Computed values

gamma-dicobalt silicate by r2SCAN+U -> vib. free energy (50 K) 79 meV per atom, vib. free energy (100 K) 78 meV per atom, vib. free energy (200 K) 72 meV per atom, vib. free energy (298 K) 59 meV per atom, vib. free energy (600 K) -14 meV per atom, vib. free energy (1000 K) -164 meV per atom
NH4Gd(C2O4)2·H2O (P2/c) by r2SCAN+rVV10 -> vib. free energy (50 K) 171 meV per atom, vib. free energy (100 K) 170 meV per atom, vib. free energy (200 K) 163 meV per atom, vib. free energy (298 K) 150 meV per atom, vib. free energy (600 K) 88 meV per atom, vib. free energy (1000 K) -36 meV per atom
trigonal Na2CdTeS (P3m1, #156) by r2SCAN+rVV10 -> vib. free energy (50 K) 25 meV per atom, vib. free energy (100 K) 20 meV per atom, vib. free energy (200 K) -4 meV per atom, vib. free energy (298 K) -39 meV per atom, vib. free energy (600 K) -190 meV per atom, vib. free energy (1000 K) -450 meV per atom
monoclinic AsOF (Cc, #9) by r2SCAN+rVV10 -> vib. free energy (50 K) 58 meV per atom, vib. free energy (100 K) 54 meV per atom, vib. free energy (200 K) 39 meV per atom, vib. free energy (298 K) 15 meV per atom, vib. free energy (600 K) -95 meV per atom, vib. free energy (1000 K) -297 meV per atom
monoclinic In2Se2S (C2/m, #12) by r2SCAN+rVV10 -> vib. free energy (50 K) 26 meV per atom, vib. free energy (100 K) 21 meV per atom, vib. free energy (200 K) -3 meV per atom, vib. free energy (298 K) -38 meV per atom, vib. free energy (600 K) -187 meV per atom, vib. free energy (1000 K) -446 meV per atom
yttrium hypocarbide electride by r2SCAN+rVV10 -> vib. free energy (50 K) 43 meV per atom, vib. free energy (100 K) 41 meV per atom, vib. free energy (200 K) 26 meV per atom, vib. free energy (298 K) 2 meV per atom, vib. free energy (600 K) -111 meV per atom, vib. free energy (1000 K) -320 meV per atom
triclinic Li3Ga(BO3)2 (P-1, #2) by r2SCAN meta-GGA -> vib. free energy (50 K) 99 meV per atom, vib. free energy (100 K) 98 meV per atom, vib. free energy (200 K) 92 meV per atom, vib. free energy (298 K) 81 meV per atom, vib. free energy (600 K) 16 meV per atom, vib. free energy (1000 K) -121 meV per atom
hexagonal Ni3In by r2SCAN meta-GGA -> vib. free energy (50 K) 32 meV per atom, vib. free energy (100 K) 29 meV per atom, vib. free energy (200 K) 12 meV per atom, vib. free energy (298 K) -16 meV per atom, vib. free energy (600 K) -145 meV per atom, vib. free energy (1000 K) -375 meV per atom
Sm3MnGaS7 (P63) by r2SCAN meta-GGA -> vib. free energy (50 K) 35 meV per atom, vib. free energy (100 K) 32 meV per atom, vib. free energy (200 K) 15 meV per atom, vib. free energy (298 K) -13 meV per atom, vib. free energy (600 K) -140 meV per atom, vib. free energy (1000 K) -367 meV per atom
tetragonal Fe2MnAl (I4mm, #107) by r2SCAN meta-GGA -> vib. free energy (50 K) 40 meV per atom, vib. free energy (100 K) 38 meV per atom, vib. free energy (200 K) 25 meV per atom, vib. free energy (298 K) 1 meV per atom, vib. free energy (600 K) -112 meV per atom, vib. free energy (1000 K) -320 meV per atom
spiroffite-type Co2Te3O8 by r2SCAN+U -> vib. free energy (50 K) 62 meV per atom, vib. free energy (100 K) 60 meV per atom, vib. free energy (200 K) 49 meV per atom, vib. free energy (298 K) 30 meV per atom, vib. free energy (600 K) -65 meV per atom, vib. free energy (1000 K) -246 meV per atom
hexagonal Ti5Sn3 (P6_3/mcm, #193) by r2SCAN meta-GGA -> vib. free energy (50 K) 34 meV per atom, vib. free energy (100 K) 30 meV per atom, vib. free energy (200 K) 13 meV per atom, vib. free energy (298 K) -14 meV per atom, vib. free energy (600 K) -142 meV per atom, vib. free energy (1000 K) -370 meV per atom
trigonal SrAl2Ge2 (P-3m1, #164) by r2SCAN meta-GGA -> vib. free energy (50 K) 35 meV per atom, vib. free energy (100 K) 31 meV per atom, vib. free energy (200 K) 14 meV per atom, vib. free energy (298 K) -13 meV per atom, vib. free energy (600 K) -139 meV per atom, vib. free energy (1000 K) -366 meV per atom
trigonal FeIrBr6 (P-31c, #163) by r2SCAN+U+rVV10 -> vib. free energy (50 K) 25 meV per atom, vib. free energy (100 K) 19 meV per atom, vib. free energy (200 K) -5 meV per atom, vib. free energy (298 K) -40 meV per atom, vib. free energy (600 K) -192 meV per atom, vib. free energy (1000 K) -452 meV per atom
YZrN2 (R-3m) by r2SCAN meta-GGA -> vib. free energy (50 K) 60 meV per atom, vib. free energy (100 K) 59 meV per atom, vib. free energy (200 K) 51 meV per atom, vib. free energy (298 K) 34 meV per atom, vib. free energy (600 K) -52 meV per atom, vib. free energy (1000 K) -224 meV per atom
Ca2CuO2F2 (I4/mmm) by r2SCAN meta-GGA -> vib. free energy (50 K) 52 meV per atom, vib. free energy (100 K) 50 meV per atom, vib. free energy (200 K) 41 meV per atom, vib. free energy (298 K) 22 meV per atom, vib. free energy (600 K) -74 meV per atom, vib. free energy (1000 K) -260 meV per atom
hexagonal Cs3OBr (P6_3/mmc, #194) by r2SCAN+rVV10 -> vib. free energy (50 K) 15 meV per atom, vib. free energy (100 K) 4 meV per atom, vib. free energy (200 K) -33 meV per atom, vib. free energy (298 K) -81 meV per atom, vib. free energy (600 K) -273 meV per atom, vib. free energy (1000 K) -587 meV per atom
monoclinic uranyl metaborate (UB2O6) (C2/c, #15) by r2SCAN+rVV10 -> vib. free energy (50 K) 103 meV per atom, vib. free energy (100 K) 101 meV per atom, vib. free energy (200 K) 92 meV per atom, vib. free energy (298 K) 77 meV per atom, vib. free energy (600 K) 1 meV per atom, vib. free energy (1000 K) -149 meV per atom
hexagonal CaLa4Si3O13 (P6_3, #173) by r2SCAN meta-GGA -> vib. free energy (50 K) 73 meV per atom, vib. free energy (100 K) 72 meV per atom, vib. free energy (200 K) 62 meV per atom, vib. free energy (298 K) 45 meV per atom, vib. free energy (600 K) -42 meV per atom, vib. free energy (1000 K) -212 meV per atom
Mg2Cr3VS8 (R-3m) by r2SCAN meta-GGA -> vib. free energy (50 K) 47 meV per atom, vib. free energy (100 K) 45 meV per atom, vib. free energy (200 K) 34 meV per atom, vib. free energy (298 K) 13 meV per atom, vib. free energy (600 K) -89 meV per atom, vib. free energy (1000 K) -284 meV per atom
tetragonal europium(III) vanadate (EuVO4) (I4_1/a, #88) by r2SCAN meta-GGA -> vib. free energy (50 K) 69 meV per atom, vib. free energy (100 K) 67 meV per atom, vib. free energy (200 K) 58 meV per atom, vib. free energy (298 K) 41 meV per atom, vib. free energy (600 K) -47 meV per atom, vib. free energy (1000 K) -218 meV per atom
hexagonal Sc2AsTe (P6_3/mmc, #194) by r2SCAN meta-GGA -> vib. free energy (50 K) 31 meV per atom, vib. free energy (100 K) 28 meV per atom, vib. free energy (200 K) 10 meV per atom, vib. free energy (298 K) -19 meV per atom, vib. free energy (600 K) -150 meV per atom, vib. free energy (1000 K) -383 meV per atom
MgFeV(P2O7)2 (P1) by r2SCAN+U -> vib. free energy (50 K) 95 meV per atom, vib. free energy (100 K) 94 meV per atom, vib. free energy (200 K) 88 meV per atom, vib. free energy (298 K) 75 meV per atom, vib. free energy (600 K) 6 meV per atom, vib. free energy (1000 K) -136 meV per atom
triclinic CsSb2S4 (P-1, #2) by r2SCAN+rVV10 -> vib. free energy (50 K) 29 meV per atom, vib. free energy (100 K) 23 meV per atom, vib. free energy (200 K) -1 meV per atom, vib. free energy (298 K) -35 meV per atom, vib. free energy (600 K) -184 meV per atom, vib. free energy (1000 K) -440 meV per atom